Q: What does ωB97M-V//ωB97X-D3(BJ) give for gaseous InEtCl2 (name: dichloro(ethyl)indium)?
A: The change in the cation's energy on relaxing from the neutral's geometry is -0.89 eV and the change in the anion's energy on relaxing from the neutral's geometry is -1.45 eV.

Q: What does ωB97M-V//ωB97X-D3(BJ) give for gaseous Cu(acac)(C2H4) (name: (acetylacetonato)(ethylene)copper)?
A: The change in the cation's energy on relaxing from the neutral's geometry is -0.34 eV.

Task: estimate the ωB97M-V//ωB97X-D3(BJ) result for gaseous Pt(CO)2(PF3) (name: dicarbonyl(trifluorophosphine)platinum).
Answer: change in the cation's energy on relaxing from the neutral's geometry -1.04 eV and change in the anion's energy on relaxing from the neutral's geometry -0.23 eV

Q: What does ωB97M-V//ωB97X-D3(BJ) give for gaseous n-C3F7OCH3 (name: heptafluoropropyl methyl ether)?
A: The change in the cation's energy on relaxing from the neutral's geometry (the cation is in loosely held pieces) is -1.16 eV.

Task: estimate the ωB97M-V//ωB97X-D3(BJ) result for gaseous Mg(NEt2)(OH) (name: (diethylamido)(hydroxo)magnesium).
Answer: change in the cation's energy on relaxing from the neutral's geometry -0.22 eV

Q: What does ωB97M-V//ωB97X-D3(BJ) give for gaseous AlF3(PMe3) (name: trifluoro(trimethylphosphine)aluminium)?
A: The change in the cation's energy on relaxing from the neutral's geometry (the cation is in loosely held pieces) is -1.57 eV.

Task: estimate the ωB97M-V//ωB97X-D3(BJ) result for gaseous Bi(OMe) (name: methoxobismuth).
Answer: change in the cation's energy on relaxing from the neutral's geometry -0.19 eV and change in the anion's energy on relaxing from the neutral's geometry -0.07 eV

Task: estimate the ωB97M-V//ωB97X-D3(BJ) result for gaseous BH3(OMe2) (name: (dimethyl ether)trihydridoboron).
Answer: change in the cation's energy on relaxing from the neutral's geometry -1.48 eV

Q: What does ωB97M-V//ωB97X-D3(BJ) give for gaseous CF2BrI (name: bromodifluoroiodomethane)?
A: The change in the cation's energy on relaxing from the neutral's geometry is -0.29 eV and the change in the anion's energy on relaxing from the neutral's geometry is -1.12 eV.

Task: estimate the ωB97M-V//ωB97X-D3(BJ) result for gaseous AlCl(OH2) (name: aquachloroaluminium).
Answer: change in the cation's energy on relaxing from the neutral's geometry -0.78 eV

Q: What does ωB97M-V//ωB97X-D3(BJ) give for gaseous SnMe3(SiH3) (name: trimethyl(silyl)tin)?
A: The change in the cation's energy on relaxing from the neutral's geometry is -0.85 eV.

Q: What does ωB97M-V//ωB97X-D3(BJ) give for gaseous ZnCl(OSiH3) (name: chloro(siloxo)zinc)?
A: The change in the cation's energy on relaxing from the neutral's geometry is -0.46 eV and the change in the anion's energy on relaxing from the neutral's geometry is -0.88 eV.

Task: estimate the ωB97M-V//ωB97X-D3(BJ) result for gaseous AlMe2(OEt) (name: ethoxodimethylaluminium).
Answer: change in the cation's energy on relaxing from the neutral's geometry -0.68 eV

Q: What does ωB97M-V//ωB97X-D3(BJ) give for gaseous Ti(MeCp)Br3 (name: tribromo(methylcyclopentadienyl)titanium)?
A: The change in the cation's energy on relaxing from the neutral's geometry is -0.32 eV and the change in the anion's energy on relaxing from the neutral's geometry is -0.43 eV.

Q: What does ωB97M-V//ωB97X-D3(BJ) give for gaseous TiClBr3 (name: tribromochlorotitanium)?
A: The change in the cation's energy on relaxing from the neutral's geometry is -0.41 eV and the change in the anion's energy on relaxing from the neutral's geometry is -0.51 eV.

Q: What does ωB97M-V//ωB97X-D3(BJ) give for gaseous SnH2Br (name: bromodihydridotin)?
A: The change in the cation's energy on relaxing from the neutral's geometry is -0.92 eV and the change in the anion's energy on relaxing from the neutral's geometry is -0.67 eV.

Q: What does ωB97M-V//ωB97X-D3(BJ) give for gaseous Zn(dmae)2 (name: bis(2-dimethylaminoethoxo)zinc)?
A: The change in the cation's energy on relaxing from the neutral's geometry (the cation is rearranged) is -0.74 eV.

Task: estimate the ωB97M-V//ωB97X-D3(BJ) result for gaseous OH (name: hydroxyl radical).
Answer: change in the cation's energy on relaxing from the neutral's geometry -0.07 eV and change in the anion's energy on relaxing from the neutral's geometry 0.00 eV

Q: What does ωB97M-V//ωB97X-D3(BJ) give for gaseous CF3Br (name: bromotrifluoromethane) (remark: a structure keeps a stray imaginary mode)?
A: The change in the cation's energy on relaxing from the neutral's geometry is -0.46 eV.

Task: estimate the ωB97M-V//ωB97X-D3(BJ) result for gaseous SrCp (name: (cyclopentadienyl)strontium).
Answer: change in the cation's energy on relaxing from the neutral's geometry -0.06 eV and change in the anion's energy on relaxing from the neutral's geometry -0.08 eV

Q: What does ωB97M-V//ωB97X-D3(BJ) give for gaseous ReS3 (name: rhenium trisulfide) (remark: spin-contaminated)?
A: The change in the cation's energy on relaxing from the neutral's geometry is -0.17 eV.

Task: estimate the ωB97M-V//ωB97X-D3(BJ) result for gaseous Cu(OtBu) (name: (tert-butoxo)copper).
Answer: change in the cation's energy on relaxing from the neutral's geometry -0.17 eV and change in the anion's energy on relaxing from the neutral's geometry -0.06 eV

Task: estimate the ωB97M-V//ωB97X-D3(BJ) result for gaseous TaF5 (name: tantalum pentafluoride).
Answer: change in the cation's energy on relaxing from the neutral's geometry -1.71 eV and change in the anion's energy on relaxing from the neutral's geometry -0.91 eV

Q: What does ωB97M-V//ωB97X-D3(BJ) give for gaseous SiF4(thf) (name: tetrafluoro(tetrahydrofuran)silicon)?
A: The change in the cation's energy on relaxing from the neutral's geometry (the cation is in loosely held pieces) is -1.43 eV.